Simulation summary

hexagonal La2O3 in P-3m1, Hf on La's site next to a vacancy of La, charge +1, spin 1/2, about C1 symmetry, nucleus: La with 7 O at 2.27 to 2.82 Å, 2.63 Å from the atom with the most spin / PBEsol on HSE06 geometries (remark: a lower, rearranged state exists; the isotropic part lacks core polarization) / isotropic HFCC for lanthanum-139: -9.25 MHz / lanthanum-139 axial hyperfine parameter b (with A∥ = a + 2b): 0.71 MHz